Calculated properties

* MgAg2SiTe4 (I-42m), -1.5% uniaxial strain along [110], other dimensions held: N12 calculated band-gap energy 0.69 eV
* A-type Y2O3 (P-3m1), under uniaxial strain of -2.4% in the [1-100] direction: PBEsol0 calculated band-gap energy 6.45 eV; vs lab value: unstrained Y2O3 (cubic, Ia-3): band gap = 5.6 eV
* CoPd (Pmma), +1.5% biaxial strain in the (001) plane: MS2 calculated band-gap energy 0.00 eV; vs lab value: unstrained Pd0.5Co0.5 (alloy): band gap = 0 eV (metallic, no gap)
* C24H22N2O4 (P-1): GLLB-SC calculated band-gap energy 2.62 eV
* Ba2Y2Sn2O (I4/mmm), in the unit cell of Ba2Y2Ge2O: HSE06 hybrid DFT calculated band-gap energy 0.00 eV
* HfAuGa (P-62m), on the lattice of HfRhGa: r2SCAN meta-GGA calculated band-gap energy 0.00 eV
* Cu2ZrS3 (P21/m): DFT-LDA calculated band-gap energy 0.44 eV
* CHCl3 (P63), at 3 GPa: r2SCAN+D3(BJ) calculated band-gap energy 5.16 eV
* MoRuIrO6 (P-3m1), P-3m1 site ordering, fraction of unlike pairs = 33%: HSE06 hybrid DFT (remark: not the ground state) calculated band-gap energy 0.00 eV
* PbCdS2 (P4/mmm): r2SCAN+SOC calculated band-gap energy 0.00 eV
* Pd5AuSn4 (Immm): r2SCAN meta-GGA calculated band-gap energy 0.00 eV
* B19 MoPt, (001) plane strained biaxially by -1.5%: PBEsol+DMFT calculated band-gap energy 0.00 eV